Calculated properties

According to PBEsol (partly with r2SCAN force constants) + T-matrix and Boltzmann transport, a Li_Ga center in monoclinic Ga₂O₃ (tetrahedral Ga site, charge -2, no free-carrier scattering, 1e20 defects/cm³) (remark: the same calculation in r2SCAN missed its lab check on dopants that give free carriers; the defect's scattering is probably a little low; the change in the bonds probably reaches beyond the atoms calculated) has an average phonon-defect relaxation rate 1/τ at 1.5 THz, force-constant change only of 2.1 ns⁻¹, an average phonon-defect relaxation rate 1/τ at 2 THz, force-constant change only of 9.6 ns⁻¹, an average phonon-defect relaxation rate 1/τ at 3 THz, force-constant change only of 42 ns⁻¹, an average phonon-defect relaxation rate 1/τ at 4 THz, force-constant change only of 79 ns⁻¹ and an average phonon-defect relaxation rate 1/τ at 6 THz, force-constant change only of 86 ns⁻¹. At the r2SCAN + T-matrix and Boltzmann transport level, interstitial P in wurtzite AlN (P63mc) (charge -1, no free-carrier scattering, 1e20 defects/cm³) (remark: this method missed its lab check on dopants that give free carriers; the defect's scattering is probably a little low) shows an average phonon-defect relaxation rate 1/τ at 2 THz, force-constant change only of 8.3 ns⁻¹, an average phonon-defect relaxation rate 1/τ at 3 THz, force-constant change only of 170 ns⁻¹, an average phonon-defect relaxation rate 1/τ at 4 THz, force-constant change only of 200 ns⁻¹, an average phonon-defect relaxation rate 1/τ at 6 THz, force-constant change only of 170 ns⁻¹, an average phonon-defect relaxation rate 1/τ at 8 THz, force-constant change only of 170 ns⁻¹ and an average phonon-defect relaxation rate 1/τ at 12 THz, force-constant change only of 160 ns⁻¹. At the HSE06 (partly with r2SCAN force constants) + T-matrix and Boltzmann transport level, Au on Al's site in alpha-Al2O3 (R-3c) (charge -2, Au relaxed off the site, no free-carrier scattering, 1e20 defects/cm³) (remark: the same calculation in r2SCAN missed its lab check on dopants that give free carriers; the defect's scattering is probably a little low) shows an average phonon-defect relaxation rate 1/τ at 2 THz, force-constant change only of 1.6 ns⁻¹, an average phonon-defect relaxation rate 1/τ at 3 THz, force-constant change only of 7.9 ns⁻¹, an average phonon-defect relaxation rate 1/τ at 4 THz, force-constant change only of 30 ns⁻¹, an average phonon-defect relaxation rate 1/τ at 6 THz, force-constant change only of 280 ns⁻¹, an average phonon-defect relaxation rate 1/τ at 8 THz, force-constant change only of 200 ns⁻¹ and an average phonon-defect relaxation rate 1/τ at 12 THz, force-constant change only of 230 ns⁻¹. At the r2SCAN + T-matrix and Boltzmann transport level, an Er_Zn center in ZnInGaO₄ (R3m) (ordered model, charge +1, no free-carrier scattering, 1e20 defects/cm³) (remark: this method missed its lab check on dopants that give free carriers; the defect's scattering is probably a little low; the real, disordered material conducts heat much less well) shows an average phonon-defect relaxation rate 1/τ at 0.5 THz, force-constant change only of 0.026 ns⁻¹, an average phonon-defect relaxation rate 1/τ at 1 THz, force-constant change only of 0.34 ns⁻¹, an average phonon-defect relaxation rate 1/τ at 1.5 THz, force-constant change only of 2.5 ns⁻¹, an average phonon-defect relaxation rate 1/τ at 2 THz, force-constant change only of 6.2 ns⁻¹, an average phonon-defect relaxation rate 1/τ at 3 THz, force-constant change only of 46 ns⁻¹ and an average phonon-defect relaxation rate 1/τ at 4 THz, force-constant change only of 15 ns⁻¹. At the PBEsol (partly with r2SCAN force constants) + T-matrix and Boltzmann transport level, a C_In center in InAs (charge +1, no free-carrier scattering, 1e20 defects/cm³) (remark: the same calculation in r2SCAN missed its lab check on dopants that give free carriers; the defect's scattering is probably a little low; from a small supercell, whose images affect the defect strongly; the host's gap nearly or wholly closes in this functional) shows an average phonon-defect relaxation rate 1/τ at 0.5 THz, force-constant change only of 0.053 ns⁻¹, an average phonon-defect relaxation rate 1/τ at 1 THz, force-constant change only of 4.7 ns⁻¹, an average phonon-defect relaxation rate 1/τ at 1.5 THz, force-constant change only of 67 ns⁻¹ and an average phonon-defect relaxation rate 1/τ at 2 THz, force-constant change only of 84 ns⁻¹. According to HSE06 (partly with r2SCAN force constants) + T-matrix and Boltzmann transport, a Liᵢ center in zincblende GeSi (F-43m) (ordered model, charge +1, no free-carrier scattering, 1e20 defects/cm³) (remark: the same calculation in r2SCAN missed its lab check on dopants that give free carriers; the real, disordered material conducts heat much less well) has an average phonon-defect relaxation rate 1/τ at 0.5 THz, force-constant change only of 0.00060 ns⁻¹, an average phonon-defect relaxation rate 1/τ at 1 THz, force-constant change only of 0.011 ns⁻¹, an average phonon-defect relaxation rate 1/τ at 1.5 THz, force-constant change only of 0.070 ns⁻¹, an average phonon-defect relaxation rate 1/τ at 2 THz, force-constant change only of 0.35 ns⁻¹, an average phonon-defect relaxation rate 1/τ at 3 THz, force-constant change only of 11 ns⁻¹ and an average phonon-defect relaxation rate 1/τ at 4 THz, force-constant change only of 27 ns⁻¹. According to PBEsol (partly with r2SCAN force constants) + T-matrix and Boltzmann transport, a Cuᵢ center in ZnO (charge +1, no free-carrier scattering, 1e20 defects/cm³) (remark: the same calculation in r2SCAN missed its lab check on dopants that give free carriers; the defect's scattering is probably a little low) has an average phonon-defect relaxation rate 1/τ at 1.5 THz, force-constant change only of 41 ns⁻¹, an average phonon-defect relaxation rate 1/τ at 2 THz, force-constant change only of 31 ns⁻¹, an average phonon-defect relaxation rate 1/τ at 3 THz, force-constant change only of 70 ns⁻¹ and an average phonon-defect relaxation rate 1/τ at 4 THz, force-constant change only of 71 ns⁻¹. At the HSE06 (partly with r2SCAN force constants) + T-matrix and Boltzmann transport level, a Cr_Ge center in Ge (charge -1, 3 unpaired electrons, no free-carrier scattering, 1e20 defects/cm³) (remark: the same calculation in r2SCAN missed its lab check on dopants that give free carriers; leaves out scattering by the defect's spin or reorientation; from a small supercell, whose images affect the defect strongly) shows an average phonon-defect relaxation rate 1/τ at 0.5 THz, force-constant change only of 7.2 ns⁻¹, an average phonon-defect relaxation rate 1/τ at 1 THz, force-constant change only of 160 ns⁻¹, an average phonon-defect relaxation rate 1/τ at 1.5 THz, force-constant change only of 38 ns⁻¹, an average phonon-defect relaxation rate 1/τ at 2 THz, force-constant change only of 110 ns⁻¹, an average phonon-defect relaxation rate 1/τ at 3 THz, force-constant change only of 74 ns⁻¹ and an average phonon-defect relaxation rate 1/τ at 4 THz, force-constant change only of 17 ns⁻¹. According to r2SCAN + T-matrix and Boltzmann transport, a Cd_Si center in 3C-SiC (charge -2, no free-carrier scattering, 1e20 defects/cm³) (remark: this method missed its lab check on dopants that give free carriers; the defect's scattering is probably a little low) has an average phonon-defect relaxation rate 1/τ at 2 THz, force-constant change only of 0.057 ns⁻¹, an average phonon-defect relaxation rate 1/τ at 3 THz, force-constant change only of 0.30 ns⁻¹, an average phonon-defect relaxation rate 1/τ at 4 THz, force-constant change only of 1.3 ns⁻¹, an average phonon-defect relaxation rate 1/τ at 6 THz, force-constant change only of 24 ns⁻¹, an average phonon-defect relaxation rate 1/τ at 8 THz, force-constant change only of 140 ns⁻¹ and an average phonon-defect relaxation rate 1/τ at 12 THz, force-constant change only of 73 ns⁻¹. At the PBEsol (partly with r2SCAN force constants) + T-matrix and Boltzmann transport level, interstitial N in cubic BAs (F-43m) (charge +1, no free-carrier scattering, 1e20 defects/cm³) (remark: the same calculation in r2SCAN missed its lab check on dopants that give free carriers; from a small supercell, whose images affect the defect strongly; rough, as an atom is too loosely held to be harmonic; rough, as its distortion may be an artifact of one k-point) shows an average phonon-defect relaxation rate 1/τ at 1.5 THz, force-constant change only of 1.2 ns⁻¹, an average phonon-defect relaxation rate 1/τ at 2 THz, force-constant change only of 5.2 ns⁻¹, an average phonon-defect relaxation rate 1/τ at 3 THz, force-constant change only of 72 ns⁻¹, an average phonon-defect relaxation rate 1/τ at 4 THz, force-constant change only of 110 ns⁻¹, an average phonon-defect relaxation rate 1/τ at 6 THz, force-constant change only of 42 ns⁻¹ and an average phonon-defect relaxation rate 1/τ at 8 THz, force-constant change only of 32 ns⁻¹. At the r2SCAN + T-matrix and Boltzmann transport level, a Nᵢ center in cubic BP (charge +1, no free-carrier scattering, 1e20 defects/cm³) (remark: this method missed its lab check on dopants that give free carriers) shows an average phonon-defect relaxation rate 1/τ at 1.5 THz, force-constant change only of 0.12 ns⁻¹, an average phonon-defect relaxation rate 1/τ at 2 THz, force-constant change only of 0.40 ns⁻¹, an average phonon-defect relaxation rate 1/τ at 3 THz, force-constant change only of 2.5 ns⁻¹, an average phonon-defect relaxation rate 1/τ at 4 THz, force-constant change only of 12 ns⁻¹, an average phonon-defect relaxation rate 1/τ at 6 THz, force-constant change only of 110 ns⁻¹ and an average phonon-defect relaxation rate 1/τ at 8 THz, force-constant change only of 91 ns⁻¹. According to r2SCAN + T-matrix and Boltzmann transport, a Znᵢ center in β-Si₃N₄ (charge +2, no free-carrier scattering, 1e20 defects/cm³) (remark: this method missed its lab check on dopants that give free carriers; the defect's scattering is probably a little low; this method makes the pure crystal's conductivity far too high; rough, as an atom is too loosely held to be harmonic) has an average phonon-defect relaxation rate 1/τ at 2 THz, force-constant change only of 0.27 ns⁻¹, an average phonon-defect relaxation rate 1/τ at 3 THz, force-constant change only of 3.1 ns⁻¹, an average phonon-defect relaxation rate 1/τ at 4 THz, force-constant change only of 4.2 ns⁻¹, an average phonon-defect relaxation rate 1/τ at 6 THz, force-constant change only of 32 ns⁻¹, an average phonon-defect relaxation rate 1/τ at 8 THz, force-constant change only of 63 ns⁻¹ and an average phonon-defect relaxation rate 1/τ at 12 THz, force-constant change only of 66 ns⁻¹. At the r2SCAN + T-matrix and Boltzmann transport level, Na on B's site in BN (F-43m) (charge +1, 3 unpaired electrons, no free-carrier scattering, 1e20 defects/cm³) (remark: this method missed its lab check on dopants that give free carriers; the defect's scattering is probably a little low; leaves out scattering by the defect's spin or reorientation) shows an average phonon-defect relaxation rate 1/τ at 3 THz, force-constant change only of 1.8 ns⁻¹, an average phonon-defect relaxation rate 1/τ at 4 THz, force-constant change only of 8.2 ns⁻¹, an average phonon-defect relaxation rate 1/τ at 6 THz, force-constant change only of 380 ns⁻¹, an average phonon-defect relaxation rate 1/τ at 8 THz, force-constant change only of 250 ns⁻¹, an average phonon-defect relaxation rate 1/τ at 12 THz, force-constant change only of 88 ns⁻¹ and an average phonon-defect relaxation rate 1/τ at 16 THz, force-constant change only of 130 ns⁻¹. At the HSE06 (partly with r2SCAN force constants) + T-matrix and Boltzmann transport level, Rh on In's site in bixbyite In2O3 (Ia-3) (S6-symmetric In site, neutral, 1e20 defects/cm³) (remark: the same calculation in r2SCAN missed its lab check) shows an average phonon-defect relaxation rate 1/τ at 0.5 THz, force-constant change only of 0.0082 ns⁻¹, an average phonon-defect relaxation rate 1/τ at 1 THz, force-constant change only of 0.11 ns⁻¹, an average phonon-defect relaxation rate 1/τ at 1.5 THz, force-constant change only of 0.46 ns⁻¹, an average phonon-defect relaxation rate 1/τ at 2 THz, force-constant change only of 1.4 ns⁻¹, an average phonon-defect relaxation rate 1/τ at 3 THz, force-constant change only of 17 ns⁻¹ and an average phonon-defect relaxation rate 1/τ at 4 THz, force-constant change only of 26 ns⁻¹. According to r2SCAN + T-matrix and Boltzmann transport, a P_Ga center in GaAs (charge +2, no free-carrier scattering, 1e20 defects/cm³) (remark: this method missed its lab check on dopants that give free carriers; the defect's scattering is probably a little low) has an average phonon-defect relaxation rate 1/τ at 0.5 THz, force-constant change only of 0.0042 ns⁻¹, an average phonon-defect relaxation rate 1/τ at 1 THz, force-constant change only of 0.074 ns⁻¹, an average phonon-defect relaxation rate 1/τ at 1.5 THz, force-constant change only of 0.71 ns⁻¹, an average phonon-defect relaxation rate 1/τ at 2 THz, force-constant change only of 12 ns⁻¹, an average phonon-defect relaxation rate 1/τ at 3 THz, force-constant change only of 31 ns⁻¹ and an average phonon-defect relaxation rate 1/τ at 4 THz, force-constant change only of 11 ns⁻¹. According to HSE06 (partly with r2SCAN force constants) + T-matrix and Boltzmann transport, an Al_Mg center in MgO (charge +1, no free-carrier scattering, 1e20 defects/cm³) (remark: the same calculation in r2SCAN missed its lab check on dopants that give free carriers; the defect's scattering is probably a little low) has an average phonon-defect relaxation rate 1/τ at 2 THz, force-constant change only of 0.072 ns⁻¹, an average phonon-defect relaxation rate 1/τ at 3 THz, force-constant change only of 0.36 ns⁻¹, an average phonon-defect relaxation rate 1/τ at 4 THz, force-constant change only of 1.1 ns⁻¹, an average phonon-defect relaxation rate 1/τ at 6 THz, force-constant change only of 15 ns⁻¹, an average phonon-defect relaxation rate 1/τ at 8 THz, force-constant change only of 68 ns⁻¹ and an average phonon-defect relaxation rate 1/τ at 12 THz, force-constant change only of 71 ns⁻¹.